Computed values

crystal & space group & method & electron mass (along b) [m_e] & electron mass (at 3° from the normal to the ab plane) [m_e] & electron mass (at 3° from a) [m_e] \\
\hline
PmTl2P2S7 & No. 12 & r2SCAN+rVV10 & 0.58 & 1.3 & 4.6 \\